Simulation summary

According to SCAN, MgBeSi2As4 in I-4 has an E_form of -0.30 eV/atom.

According to PBEsol, Al1 Ir1 Ta1 in P-62m has an E_form of -0.65 eV/atom.

At the MACE-MPA-0+D3(BJ) (machine-learned potential) level, Al4 Ga1 La3 O12 in Cm shows an E_form of -3.22 eV/atom.

At the r2SCAN+SOC level, Al3 Pt1 Ti2 in Cmmm (remark: doubtful: it includes the strain energy of another functional's geometry) shows an E_form of -0.72 eV/atom.